| Formula | Space group | Theory | Result | measured |
|---|---|---|---|---|
| Mo3Na2As3 | P-6m2 | PBEsol | direction-averaged CLTE (PBEsol, full QHA, T = 300 K) 25.1 ×10⁻⁶ K⁻¹; degree of compensation of positive thermal expansion by NTE modes at room temperature, calculated with PBEsol 0.0 %; adiabatic temperature rise per unit pressure at room temperature (PBEsol) 10.3 K/GPa | - |
| Na2BaHgSb2 | P3m1 | PBEsol | direction-averaged CLTE (PBEsol, full QHA, T = 300 K) 28.0 ×10⁻⁶ K⁻¹; degree of compensation of positive thermal expansion by NTE modes at room temperature, calculated with PBEsol 0.0 %; adiabatic temperature rise per unit pressure at room temperature (PBEsol) 15.4 K/GPa | - |
| CaPd2Si2 | I4/mmm | PBEsol, fully quasi-harmonic | direction-averaged CLTE (PBEsol, full QHA, T = 300 K) 13.3 ×10⁻⁶ K⁻¹ | - |
| NiGa5 | I4/mcm | PBEsol | direction-averaged CLTE (PBEsol, full QHA, T = 300 K) 21.0 ×10⁻⁶ K⁻¹; degree of compensation of positive thermal expansion by NTE modes at room temperature, calculated with PBEsol 0.0 %; B(0 K)·[αV(300 K)/3]² calculated with PBEsol 30.2 J/(m³ K²) | - |
| Cu3Ru2Ho5 | R-3m | PBEsol | direction-averaged CLTE (PBEsol, full QHA, T = 300 K) 11.4 ×10⁻⁶ K⁻¹; degree of compensation of positive thermal expansion by NTE modes at room temperature, calculated with PBEsol 0.0 % | - |
| In3HgCu2 | Pmma | PBEsol | direction-averaged CLTE (PBEsol, full QHA, T = 300 K) 22.7 ×10⁻⁶ K⁻¹; degree of compensation of positive thermal expansion by NTE modes at room temperature, calculated with PBEsol 0.0 % | - |
| Ni3Mg2Si | R-3m | PBEsol | direction-averaged CLTE (PBEsol, full QHA, T = 300 K) 12.5 ×10⁻⁶ K⁻¹; degree of compensation of positive thermal expansion by NTE modes at room temperature, calculated with PBEsol 0.0 % | - |
| Sn2ThLu3C2 | P3m1 | PBEsol | direction-averaged CLTE (PBEsol, full QHA, T = 300 K) 10.3 ×10⁻⁶ K⁻¹; degree of compensation of positive thermal expansion by NTE modes at room temperature, calculated with PBEsol 0.0 % | - |
| SnZr2C MAX phase | - | PBEsol, fully quasi-harmonic | direction-averaged CLTE (PBEsol, full QHA, T = 300 K) 7.6 ×10⁻⁶ K⁻¹ | linear thermal expansion coefficient = 8.3 10⁻⁶/K (211 MAX phase, polycrystal, dilatometry) |
| Hg6CaSr | P-6m2 | PBEsol | direction-averaged CLTE (PBEsol, full QHA, T = 300 K) 40.9 ×10⁻⁶ K⁻¹; degree of compensation of positive thermal expansion by NTE modes at room temperature, calculated with PBEsol 0.0 %; adiabatic temperature rise per unit pressure at room temperature (PBEsol) 15.8 K/GPa | - |
| MgZn12 | I4/mmm | PBEsol | direction-averaged CLTE (PBEsol, full QHA, T = 300 K) 33.7 ×10⁻⁶ K⁻¹; degree of compensation of positive thermal expansion by NTE modes at room temperature, calculated with PBEsol 0.0 %; B(0 K)·[αV(300 K)/3]² calculated with PBEsol 58.3 J/(m³ K²) | - |
| Tm4RuHg2Tl | P4/mmm | PBEsol | direction-averaged CLTE (PBEsol, full QHA, T = 300 K) 15.9 ×10⁻⁶ K⁻¹; fraction of the positive contribution to thermal expansion canceled by modes with negative Grüneisen parameters at room temperature (PBEsol) 0.0 % | - |
| Al9Au | Cmcm | PBEsol | direction-averaged CLTE (PBEsol, full QHA, T = 300 K) 19.3 ×10⁻⁶ K⁻¹; degree of compensation of positive thermal expansion by NTE modes at room temperature, calculated with PBEsol 0.0 %; mean linear CTE mismatch vs 21 × 10⁻⁶/K at room temperature (PBEsol) 3.5 ×10⁻⁶ K⁻¹ | - |
| AlThSm2C | P42/mmc | PBEsol | direction-averaged CLTE (PBEsol, full QHA, T = 300 K) 4.8 ×10⁻⁶ K⁻¹; degree of compensation of positive thermal expansion by NTE modes at room temperature, calculated with PBEsol 24 %; absolute value of the mean linear thermal expansion coefficient at room temperature (PBEsol) 4.6 ×10⁻⁶ K⁻¹ | - |
| Bi5La3Li | P63/mcm | PBEsol | direction-averaged CLTE (PBEsol, full QHA, T = 300 K) 22.4 ×10⁻⁶ K⁻¹; degree of compensation of positive thermal expansion by NTE modes at room temperature, calculated with PBEsol 0.0 % | - |
| NbW3 | P4/mmm | PBEsol, fully quasi-harmonic | direction-averaged CLTE (PBEsol, full QHA, T = 300 K) 4.7 ×10⁻⁶ K⁻¹ | - |
| Mo5Zn2Mg2N9 | R3m | PBEsol | direction-averaged CLTE (PBEsol, full QHA, T = 300 K) 6.2 ×10⁻⁶ K⁻¹; degree of compensation of positive thermal expansion by NTE modes at room temperature, calculated with PBEsol 0.0 % | - |
| rock salt ThC | - | PBEsol | direction-averaged CLTE (PBEsol, full QHA, T = 300 K) 7.4 ×10⁻⁶ K⁻¹; degree of compensation of positive thermal expansion by NTE modes at room temperature, calculated with PBEsol 0.0 %; mismatch between the PBEsol mean linear thermal expansion coefficient over 300–1000 K and 8 × 10⁻⁶ K⁻¹ 0.5 ×10⁻⁶ K⁻¹ | linear thermal expansion coefficient = 6.48 10⁻⁶/K (rock salt) |
| Ga7Zn2P9 | Imm2 | PBEsol | direction-averaged CLTE (PBEsol, full QHA, T = 300 K) 6.1 ×10⁻⁶ K⁻¹; degree of compensation of positive thermal expansion by NTE modes at room temperature, calculated with PBEsol 14 % | - |
| Nb5B3C | Cmcm | PBEsol | direction-averaged CLTE (PBEsol, full QHA, T = 300 K) 5.0 ×10⁻⁶ K⁻¹; degree of compensation of positive thermal expansion by NTE modes at room temperature, calculated with PBEsol 0.0 % | - |
| TcSiP | C2/m | PBEsol, fully quasi-harmonic | direction-averaged CLTE (PBEsol, full QHA, T = 300 K) 5.9 ×10⁻⁶ K⁻¹ | - |
| Tl2PbSb | P4/nmm | PBEsol | direction-averaged CLTE (PBEsol, full QHA, T = 300 K) 34.0 ×10⁻⁶ K⁻¹; fraction of the positive contribution to thermal expansion canceled by modes with negative Grüneisen parameters at room temperature (PBEsol) 0.0 % | - |
| rock-salt LaS | Fm-3m | PBEsol | direction-averaged CLTE (PBEsol, full QHA, T = 300 K) 9.7 ×10⁻⁶ K⁻¹; degree of compensation of positive thermal expansion by NTE modes at room temperature, calculated with PBEsol 1 % | linear thermal expansion coefficient = 11.6 10⁻⁶/K (300 K) |
| B1 ZrC | - | PBEsol | direction-averaged CLTE (PBEsol, full QHA, T = 300 K) 5.7 ×10⁻⁶ K⁻¹; degree of compensation of positive thermal expansion by NTE modes at room temperature, calculated with PBEsol 0.0 % | linear thermal expansion coefficient = 6.6 10⁻⁶/K (ceramic, mean up to this temperature) |
| Al6Au2Ba2Si3 | I4mm | PBEsol | direction-averaged CLTE (PBEsol, full QHA, T = 300 K) 14.6 ×10⁻⁶ K⁻¹; degree of compensation of positive thermal expansion by NTE modes at room temperature, calculated with PBEsol 0.0 %; mean linear CTE mismatch vs 21 × 10⁻⁶/K at room temperature (PBEsol) 7.4 ×10⁻⁶ K⁻¹ | - |
| Zn15Ni2Lu2 | R-3m | PBEsol | direction-averaged CLTE (PBEsol, full QHA, T = 300 K) 21.0 ×10⁻⁶ K⁻¹; degree of compensation of positive thermal expansion by NTE modes at room temperature, calculated with PBEsol 0.0 %; mean linear CTE mismatch vs 21 × 10⁻⁶/K at room temperature (PBEsol) 2.4 ×10⁻⁶ K⁻¹ | - |
| DyAs | Fm-3m | PBEsol, fully quasi-harmonic | direction-averaged CLTE (PBEsol, full QHA, T = 300 K) 10.2 ×10⁻⁶ K⁻¹ | - |
| AlB2-type NbB2 | - | PBEsol, fully quasi-harmonic | direction-averaged CLTE (PBEsol, full QHA, T = 300 K) 5.9 ×10⁻⁶ K⁻¹ | linear thermal expansion coefficient = 8 10⁻⁶/K |
| Mo2PdAl2B2 | Cmmm | PBEsol | direction-averaged CLTE (PBEsol, full QHA, T = 300 K) 8.6 ×10⁻⁶ K⁻¹; fraction of the positive contribution to thermal expansion canceled by modes with negative Grüneisen parameters at room temperature (PBEsol) 0.0 % | - |
| Bi3HgZr5 | P63/mcm | PBEsol | direction-averaged CLTE (PBEsol, full QHA, T = 300 K) 10.9 ×10⁻⁶ K⁻¹; degree of compensation of positive thermal expansion by NTE modes at room temperature, calculated with PBEsol 0.0 % | - |
| tetragonal WCaO4 | - | PBEsol | direction-averaged CLTE (PBEsol, full QHA, T = 300 K) 13.8 ×10⁻⁶ K⁻¹; degree of compensation of positive thermal expansion by NTE modes at room temperature, calculated with PBEsol 0.0 %; thermal pressure coefficient (∂P/∂T)_V over 300–1000 K (PBEsol) 3.36 MPa/K | linear thermal expansion coefficient = 14.1 10⁻⁶/K (scheelite, polycrystal, 298 to 1123 K, dilatometry) |
| Mo2Ti3Si3B | P63/mcm | PBEsol | direction-averaged CLTE (PBEsol, full QHA, T = 300 K) 6.8 ×10⁻⁶ K⁻¹; degree of compensation of positive thermal expansion by NTE modes at room temperature, calculated with PBEsol 0.0 % | - |